Computed values

We ran DFT (r2SCAN) on SrNi6P2 [Cmmm] and found that its spontaneous magnetization is 0.17 T and its spin polarization of the density of states at the Fermi level is -7 %.
When triclinic Ag6CoF12 [P-1, No. 2] is calculated with r2SCAN+U, the spontaneous magnetization is 0.043 T and the spin polarization of the density of states at the Fermi level is 100 %.